Calculated properties

Within r²SCAN, ThFeAsN (space group #129) is found to have a 4s-projected electron count per As site in the occupied bands of 1.6, an occupied As 4s band center relative to the valence band maximum of -11.41 eV, a 4p-projected electron count per As site in the occupied bands of 4.0, an occupied As 4p band center relative to the valence band maximum of -3.37 eV, a 2p-projected electron count per N site in the occupied bands of 3.8 and an occupied N 2p band center relative to the valence band maximum of -2.73 eV.
Within r2SCAN+rVV10, RbCeTeSe (space group #160) is found to have a 4p-projected electron count per Rb site in the occupied bands of 6.0, an occupied Rb 4p band center relative to the valence band maximum of -11.62 eV, a 5d-projected electron count per Ce site in the occupied bands of 1.7, a 4f-projected electron count per Ce site in the occupied bands of 1.2, an occupied Ce 4f band center relative to the valence band maximum of -0.19 eV and a 5s-projected electron count per Te site in the occupied bands of 1.7.
Within r²SCAN, ScMn2B4 (space group #71) is found to have a 3d-projected electron count per Sc site in the occupied bands of 2.0, a centroid of the occupied Sc 3d PDOS (EF = 0) of -3.40 eV, a 3d-projected electron count per Mn site in the occupied bands of 5.7, a centroid of the occupied Mn 3d PDOS (EF = 0) of -2.53 eV, a 2p-projected electron count per B site in the occupied bands of 2.6 and a centroid of the occupied B 2p PDOS (EF = 0) of -4.36 eV.
Within r²SCAN, Ag2GeS3 (space group Cmc21) is found to have a 4d-projected electron count per Ag site in the occupied bands of 9.8, an occupied Ag 4d band center relative to the valence band maximum of -3.11 eV, a 4s-projected electron count per Ge site in the occupied bands of 1.2, an occupied Ge 4s band center relative to the valence band maximum of -10.62 eV, a 4p-projected electron count per Ge site in the occupied bands of 2.2 and a 3p-projected electron count per S site in the occupied bands of 4.7.
Within r2SCAN+U, KMnP4O12 (space group #12) is found to have a 2p-projected electron count per O site in the occupied bands of 5.0 and an occupied O 2p band center relative to the valence band maximum of -3.48 eV.
MgPd5Si (space group #123) was studied in r²SCAN, where its 4d-projected electron count per Pd site in the occupied bands equals 9.4, its centroid of the occupied Pd 4d PDOS (EF = 0) equals -2.73 eV, its 3p-projected electron count per Si site in the occupied bands equals 2.6 and its centroid of the occupied Si 3p PDOS (EF = 0) equals -4.16 eV.
C10H4Fe2O7S (space group P-1) was studied in r2SCAN+rVV10, where its 3d-projected electron count per Fe site in the occupied bands equals 6.8, its occupied Fe 3d band center relative to the valence band maximum equals -1.88 eV, its 1s-projected electron count per H site in the occupied bands equals 0.6, its occupied H 1s band center relative to the valence band maximum equals -4.69 eV, its 2p-projected electron count per C site in the occupied bands equals 2.4 and its occupied C 2p band center relative to the valence band maximum equals -5.27 eV.
Co3Ir (space group #139) was studied in r²SCAN, where its 3d-projected electron count per Co site in the occupied bands equals 7.7, its centroid of the occupied Co 3d PDOS (EF = 0) equals -2.99 eV, its 5d-projected electron count per Ir site in the occupied bands equals 8.1 and its centroid of the occupied Ir 5d PDOS (EF = 0) equals -3.51 eV.
Within r²SCAN, TiPt8 (space group I4/mmm) is found to have a 3d-projected electron count per Ti site in the occupied bands of 2.7, a centroid of the occupied Ti 3d PDOS (EF = 0) of -3.09 eV, a 5d-projected electron count per Pt site in the occupied bands of 8.9 and a centroid of the occupied Pt 5d PDOS (EF = 0) of -3.58 eV.
Within r²SCAN, NbW2Mo3 (space group #65) is found to have a 4d-projected electron count per Nb site in the occupied bands of 4.2, a centroid of the occupied Nb 4d PDOS (EF = 0) of -2.65 eV, a 5d-projected electron count per W site in the occupied bands of 4.9, a centroid of the occupied W 5d PDOS (EF = 0) of -2.82 eV, a 4d-projected electron count per Mo site in the occupied bands of 5.2 and a centroid of the occupied Mo 4d PDOS (EF = 0) of -2.77 eV.
Sc2MgMo (space group #47) was studied in r²SCAN, where its 3d-projected electron count per Sc site in the occupied bands equals 1.9, its centroid of the occupied Sc 3d PDOS (EF = 0) equals -1.18 eV, its 4d-projected electron count per Mo site in the occupied bands equals 5.6 and its centroid of the occupied Mo 4d PDOS (EF = 0) equals -1.27 eV.
C16H12MnN8 (space group #15) was studied in r2SCAN+rVV10, where its 1s-projected electron count per H site in the occupied bands equals 0.6 and its occupied H 1s band center relative to the valence band maximum equals -6.48 eV.